First-principles data

With MACE-MPA-0 (machine-learned potential), we obtain for CaZnAg4 (F-43m, no. 216) a Hill-averaged shear modulus GH of 14.51 GPa, an aggregate Young's modulus Y (VRH) of 40.23 GPa, a c11 of 74.74 GPa, a c12 of 51.52 GPa, a c44 of 16.83 GPa and a Poisson's ratio from the Hill-averaged bulk and shear moduli of 0.387.
With DFT-PBEsol, we obtain for NaLiTeO4 (I-4, no. 82) a bulk elastic modulus of 27 GPa.